Simulation summary

| compound | space group | system | method | remark | result |
|---|---|---|---|---|---|
| monoclinic NbTe2 | C2/m | +4.5% biaxial strain in the (010) plane | r2SCAN meta-GGA | - | longest Te–neighbour distance in the first coordination sphere 3.029 angstrom; lattice strain Δd/d0 of the (010) planes -1.614 % |
| TiPtO4 | No. 44 | - | rev-vdW-DF2 | - | electronic DOS in a window of about ±0.4 eV centered on the Fermi energy 0.168 states/eV per atom |
| CoRhAs2 | No. 11 | - | DFT-LDA | doubtful: it includes the strain energy of another functional's geometry | formation enthalpy -0.42 eV/atom |
| Ti2Bi | No. 139 | pressure: 8 GPa | AM05 | - | computed E_gap 0.00 eV |
| C20H10N2 | No. 2 | pressure: 3 GPa | r²SCAN+D4 | - | hole effective mass (harmonic mean over directions) 2.262 m0 |
| GdOCl | No. 129 | - | r2SCAN meta-GGA | - | max. atomic spin moment ms 6.754 μ_B |
| SrSn3Ti4O12 | No. 38 | uniaxially strained by -1.5% along [010] | DFT (PBEsol) | - | mean atomic volume 13.0 A^3/atom |
| HfPt2P2 | No. 164 | - | DFT (PBEsol) | - | mean atomic volume 16.4 A^3/atom |
| Cu3AgTiTe4 | No. 23 | (001) biaxial strain, ε = -0.8% | DFT (PBEsol) | - | mean atomic volume 23.9 A^3/atom |
| La2RhCuB2N2 | P-4m2 | - | TM | - | mean atomic volume 13.6 A^3/atom |
| Mg2SnTe4 | No. 121 | - | revTPSS | - | formation enthalpy -0.55 eV/atom |
| O | P42/mnm | at 6 GPa | rev-vdW-DF2 | - | mean atomic volume 12.2 A^3/atom |